Computed values

Compound & Symmetry & Functional & Result \\
\hline
AlZn₁₀La & I4₁/amd & r2SCAN & ω_log (r2SCAN) 14.0 meV; clean-limit London penetration depth (r2SCAN) 60 nm; ξ0 (clean limit, r2SCAN) 1384 nm; r2SCAN-calculated λ × mean-squared phonon energy 118 meV² \\
SnNb₄ & Cmmm & r2SCAN & ω_log (r2SCAN) 12.7 meV; clean-limit London penetration depth (r2SCAN) 106 nm; ξ0 (clean limit) 11 nm; relative width of the superconducting gap distribution on the Fermi surface (r2SCAN functional) 58 %; r2SCAN-calculated λ × mean-squared phonon energy 304 meV² \\
In₄NaSe₅ & I4/m & r2SCAN & ω_log (r2SCAN) 9.4 meV; clean-limit London penetration depth (r2SCAN) 69 nm; ξ0 (clean limit, r2SCAN) 68 nm; relative width of the superconducting gap distribution on the Fermi surface (r2SCAN functional) 23 %; r2SCAN-calculated λ × mean-squared phonon energy 113 meV² \\
ordered Hf₀.₅Ti₀.₅N & R3̄m & r2SCAN & ω_log (r2SCAN) 26.7 meV; clean-limit London penetration depth (r2SCAN) 37 nm; ξ0 (clean limit, r2SCAN) 51 nm; relative width of the superconducting gap distribution on the Fermi surface (r2SCAN functional) 49 %; r2SCAN-calculated λ × mean-squared phonon energy 1079 meV² \\
BePd₂B & Amm2 & r2SCAN & ω_log (r2SCAN) 18.5 meV; clean-limit London penetration depth (r2SCAN) 39 nm; ξ0 (clean limit, r2SCAN) 740 nm; relative width of the superconducting gap distribution on the Fermi surface (r2SCAN functional) 86 %; r2SCAN-calculated λ × mean-squared phonon energy 426 meV² \\
Nb3C2Se & P63/mmc & r2SCAN & ω_log (r2SCAN) 23.7 meV; clean-limit London penetration depth (r2SCAN) 71 nm; ξ0 (clean limit, r2SCAN) 303 nm; relative width of the superconducting gap distribution on the Fermi surface (r2SCAN functional) 39 %; r2SCAN-calculated λ × mean-squared phonon energy 454 meV² \\
Sc4Zr3NbN8 & I4/mmm & r2SCAN & ω_log (r2SCAN) 35.5 meV; clean-limit London penetration depth (r2SCAN) 44 nm; ξ0 (clean limit, r2SCAN) 211 nm; relative width of the superconducting gap distribution on the Fermi surface (r2SCAN functional) 64 %; r2SCAN-calculated λ × mean-squared phonon energy 1016 meV² \\
Al₂TbGe₂ & P3̄m1 & r2SCAN & ω_log (r2SCAN) 14.7 meV; r2SCAN-calculated λ × mean-squared phonon energy 138 meV² \\
Nb₂TaHfC₃N & P4/mmm & r2SCAN & ω_log (r2SCAN) 21.9 meV; defect-free London length λL 41 nm; ξ0 (clean limit, r2SCAN) 24 nm; relative width of the superconducting gap distribution on the Fermi surface (r2SCAN functional) 30 %; r2SCAN-calculated λ × mean-squared phonon energy 1470 meV² \\
Nb6C5N & C2/m & r2SCAN & ω_log (r2SCAN) 25.8 meV; clean-limit London penetration depth (r2SCAN) 51 nm; ξ0 (clean limit, r2SCAN) 23 nm; relative width of the superconducting gap distribution on the Fermi surface (r2SCAN functional) 25 %; r2SCAN-calculated λ × mean-squared phonon energy 1346 meV²; pair-breaking current density in the absence of defects 167 MA/cm² \\
SrCa3Al4Si4 & P-6m2 & r2SCAN & ω_log (r2SCAN) 10.6 meV; clean-limit London penetration depth (r2SCAN) 71 nm; ξ0 (clean limit, r2SCAN) 70 nm; relative width of the superconducting gap distribution on the Fermi surface (r2SCAN functional) 76 %; r2SCAN-calculated λ × mean-squared phonon energy 231 meV² \\
NiP2 & Pnnm & r2SCAN & ω_log (r2SCAN) 26.7 meV; r2SCAN-calculated λ × mean-squared phonon energy 146 meV² \\
Zr6PbTe & Pm-3 & r2SCAN & ω_log (r2SCAN) 10.9 meV; clean-limit London penetration depth (r2SCAN) 82 nm; ξ0 (clean limit, r2SCAN) 10 nm; relative width of the superconducting gap distribution on the Fermi surface (r2SCAN functional) 31 %; r2SCAN-calculated λ × mean-squared phonon energy 255 meV² \\
TaZr₆N₇ & R3̄ & r2SCAN & ω_log (r2SCAN) 20.6 meV; clean-limit London penetration depth (r2SCAN) 38 nm; ξ0 (clean limit, r2SCAN) 29 nm; relative width of the superconducting gap distribution on the Fermi surface (r2SCAN functional) 37 %; r2SCAN-calculated λ × mean-squared phonon energy 1196 meV² \\
Ta₅TmB₁₂ & R3̄m & r2SCAN & ω_log (r2SCAN) 25.7 meV; clean-limit London penetration depth (r2SCAN) 37 nm; ξ0 (clean limit, r2SCAN) 155 nm; relative width of the superconducting gap distribution on the Fermi surface (r2SCAN functional) 38 %; r2SCAN-calculated λ × mean-squared phonon energy 1279 meV² \\
Heusler SnNi₂Lu & Fm3̄m & r2SCAN & ω_log (r2SCAN) 9.9 meV; defect-free London length λL 62 nm; ξ0 (clean limit, r2SCAN) 225 nm; relative width of the superconducting gap distribution on the Fermi surface (r2SCAN functional) 55 %; r2SCAN-calculated λ × mean-squared phonon energy 81 meV² \\
W₂ScN₄ & Pnnm & r2SCAN & ω_log (r2SCAN) 33.0 meV; clean-limit London penetration depth (r2SCAN) 86 nm; ξ0 (clean limit, r2SCAN) 26 nm; relative width of the superconducting gap distribution on the Fermi surface (r2SCAN functional) 54 %; r2SCAN-calculated λ × mean-squared phonon energy 1501 meV² \\
ZrB₁₂ & Fm3̄m & r2SCAN & ω_log (r2SCAN) 20.3 meV; clean-limit London penetration depth (r2SCAN) 39 nm; ξ0 (clean limit, r2SCAN) 180 nm; relative width of the superconducting gap distribution on the Fermi surface (r2SCAN functional) 11 %; r2SCAN-calculated λ × mean-squared phonon energy 1259 meV² \\
Ti₂Ge & I4/mmm & r2SCAN & ω_log (r2SCAN) 19.4 meV; clean-limit London penetration depth (r2SCAN) 68 nm; ξ0 (clean limit, r2SCAN) 32 nm; relative width of the superconducting gap distribution on the Fermi surface (r2SCAN functional) 65 %; r2SCAN-calculated λ × mean-squared phonon energy 405 meV² \\
Ni₂SrP₂ & I4/mmm & r2SCAN & ω_log (r2SCAN) 16.2 meV; clean-limit London penetration depth (r2SCAN) 51 nm; ξ0 (clean limit, r2SCAN) 162 nm; relative width of the superconducting gap distribution on the Fermi surface (r2SCAN functional) 55 %; r2SCAN-calculated λ × mean-squared phonon energy 276 meV² \\
Mo₆NbN₄ & C2/m & r2SCAN & ω_log (r2SCAN) 20.9 meV; clean-limit London penetration depth (r2SCAN) 76 nm; ξ0 (clean limit) 36 nm; relative width of the superconducting gap distribution on the Fermi surface (r2SCAN functional) 43 %; r2SCAN-calculated λ × mean-squared phonon energy 616 meV² \\
Li2NiSi & F-43m & r2SCAN & ω_log (r2SCAN) 24.0 meV; clean-limit London penetration depth (r2SCAN) 33 nm; ξ0 (clean limit, r2SCAN) 4558 nm; r2SCAN-calculated λ × mean-squared phonon energy 334 meV²; pair-breaking current density in the absence of defects 2 MA/cm² \\
Hf₃ScN₄ & R3̄m & r2SCAN & ω_log (r2SCAN) 24.9 meV; clean-limit London penetration depth (r2SCAN) 38 nm; ξ0 (clean limit, r2SCAN) 82 nm; relative width of the superconducting gap distribution on the Fermi surface (r2SCAN functional) 43 %; r2SCAN-calculated λ × mean-squared phonon energy 1094 meV² \\
AlBe₆CuLi & I4₁md & r2SCAN & ω_log (r2SCAN) 45.1 meV; clean-limit London penetration depth (r2SCAN) 48 nm; ξ0 (clean limit, r2SCAN) 1031 nm; r2SCAN-calculated λ × mean-squared phonon energy 1165 meV² \\